First-principles data

1. InGaZnO4 in the amorphous state, metal with a share of the trapped electrons at interstitial H (charge -1; with two electrons trapped on metals): LAK ΔSCF on r²SCAN geometries (remark: not checked against measurements; a learned potential made the glass; some sites may ionize in a larger cell; some sites include a lasting rearrangement of the glass; most sites are probably less stable than at charge +1) 1σ scatter in ΔE_B(Ga 2p) over 18 sites where the atom is Ga 0.25 eV